{"compound": "α-cristobalite SiO2(101) with 4.9 single silanols per nm²", "system": "C atom (in C8H21HfN2S; bonded to 2 H, N and C; one of 4 alike) of the adsorbed product of the step O-Hf(NEt2)3* + H2S → O-Hf(NEt2)2(SH)* + HNEt2 (earlier: Hf(NEt2)4 binds at O-H and loses NEt2 as HNEt2), coverage 0.61 per nm²", "method": "PBEsol ΔSCF on r2SCAN+rVV10 geometries", "remark": "its lab check passed, but had no case like this; the product may have lower forms", "C 1s binding energy (referenced to the vacuum level of the adsorbate-free surface, calibrated to one measured line) [eV]": 290.51}
{"compound": "fluorinated monoclinic HfO2(-111), with 18.3 F per nm²", "system": "C atom (bonded to 3 H and O) of intact adsorbed SiMe3(OMe), coverage 0.76 per nm²", "method": "HSE06 ΔSCF on r2SCAN+rVV10 geometries", "remark": "its lab check passed, but had no case like this; the surface is metastable, as it has a lower form; a bond of the surface opens", "C 1s binding energy (referenced to the vacuum level of the adsorbate-free surface, calibrated to one measured line) [eV]": 293.55}